Simulation summary

Crystal & Case & Functional & Remark & Ga 2p binding energy relative to the average for gallium in the defect-free film [eV] \\
\hline
low-density a-InGaZnO4 (ρ = 5.53 g/cm³) & Ga atom (neighbours O at 1.79, 1.86, 1.91 and 1.92 Å; nearest metal Zn at 2.84 Å), defect-free, quenched sample 6 & LAK ΔSCF on r²SCAN geometries & not checked against measurements; a learned potential made the glass & 0.27 \\